Within r2SCAN, Ca2ScAl3 (P63/mmc) is found to have a formation energy of -0.27 eV per atom.